Q: What does r²SCAN+rVV10 give for a cubic RhSbS(100) slab (P2₁3)?
A: The surface energy is 1.3 J/m2.

Q: What does r²SCAN+rVV10 give for a tetragonal Sn₂CdCaAs₄(101) slab (I4̄)?
A: The surface energy is 0.7 J/m2.

Task: estimate the r²SCAN+rVV10 result for a monoclinic CdCu₂GeTe₃S(001) slab (Cm).
Answer: surface energy 0.5 J/m2

Q: What does r2SCAN give for the (100) surface of Sc3MgIn (Cmcm)?
A: The surface energy is 1.2 J/m2.

Task: estimate the r2SCAN result for the (001) surface of MnP-type PtGe (Pnma).
Answer: surface energy 1.1 J/m2

Q: What does r2SCAN give for the (131) surface of Ba3Au2Sn3 (Cmcm)?
A: The surface energy is 0.6 J/m2.

Task: estimate the r²SCAN+rVV10 result for a hexagonal NiMg₆Te₂(101̄0) slab (P6̄2m).
Answer: surface energy 0.4 J/m2

Q: What does r2SCAN give for a monoclinic Pt₂Se₃(201̄) slab (C2/m)?
A: The surface energy is 0.2 J/m2.

Q: What does r2SCAN give for a tetragonal BiNbTi₂(101) slab (P4₂/mmc)?
A: The surface energy is 1.5 J/m2.

Task: estimate the r2SCAN result for an orthorhombic AlFe₁₄Ti(010) slab (Cmmm).
Answer: surface energy 2.4 J/m2

Q: What does r²SCAN+rVV10 give for a triclinic As₂OS₂(101̄) slab (P1̄)?
A: The surface energy is 0.2 J/m2.

Q: What does r2SCAN give for the (21-30) surface of YMgPd (P-62m)?
A: The surface energy is 1.1 J/m2.

Task: estimate the r2SCAN result for an arsenopyrite-type RuAsS(010) slab.
Answer: surface energy 1.3 J/m2

Task: estimate the r2SCAN result for a tetragonal Zn₃HoCa₂(103) slab (P4/mmm).
Answer: surface energy 0.9 J/m2

Q: What does r2SCAN give for a hcp gadolinium(101̄0) slab?
A: The surface energy is 1.0 J/m2.

Task: estimate the r²SCAN+rVV10 result for a monoclinic Bi₈Pt₃Rh(212̄) slab (P2/m).
Answer: surface energy 0.9 J/m2

Task: estimate the r²SCAN+U result for a monoclinic lithium gadolinium molybdate(100) slab (P2/c).
Answer: surface energy 0.3 J/m2

Q: What does r2SCAN give for a monoclinic PtAgO₂(101̄) slab (P2/m) (remark: may be polar)?
A: The surface energy is 0.8 J/m2.

Task: estimate the r2SCAN result for a tetragonal ZnCo₂Si(001) slab (P4/mmm).
Answer: surface energy 2.1 J/m2

Task: estimate the r2SCAN result for an orthorhombic TaTiGaO₆(010) slab (Pna2₁).
Answer: surface energy 1.2 J/m2

Q: What does r2SCAN give for a hexagonal Zn₃Au₂Y(303̄1) slab (P6/mmm) (remark: perhaps lowered by a distortion)?
A: The surface energy is 1.2 J/m2.

Task: estimate the r2SCAN result for a monoclinic Hf₈C₃N₂(221) slab (C2/m).
Answer: surface energy 1.9 J/m2

Q: What does r²SCAN+rVV10 give for a half-Heusler PtHoSb(111) slab (remark: may be polar)?
A: The surface energy is 1.7 J/m2.

Q: What does r2SCAN give for the (001) surface of La4Cu3O4S4 (I-42m)?
A: The surface energy is 0.8 J/m2.

Task: estimate the r2SCAN result for a SnV₂C MAX phase(101̄0) slab (remark: perhaps lowered by a distortion).
Answer: surface energy 1.5 J/m2

Q: What does r2SCAN give for an orthorhombic Sn₄Sr(111) slab (Cmcm)?
A: The surface energy is 0.5 J/m2.

Task: estimate the r2SCAN result for the (001) surface of Ca2Sc2Pb2O (I4/mmm).
Answer: surface energy 0.5 J/m2

Q: What does r²SCAN+rVV10 give for a tetragonal MgHo₂(110) slab (I4/mmm)?
A: The surface energy is 1.2 J/m2.

Task: estimate the r2SCAN result for an orthorhombic La₄O₄Se₂S(001) slab (Amm2).
Answer: surface energy 0.8 J/m2

Task: estimate the r2SCAN result for an orthorhombic ZrHfO(001) slab (Pmn2₁).
Answer: surface energy 1.9 J/m2

Q: What does r2SCAN give for the (210) surface of stishovite (silica)?
A: The surface energy is 1.7 J/m2.
In the lab, SiO2 (phase not stated) shows a mean surface energy of 0.287 J/m².

Task: estimate the r²SCAN+rVV10 result for a tetragonal SnGa₄Sb₂Se(101) slab (I4̄2m).
Answer: surface energy 0.7 J/m2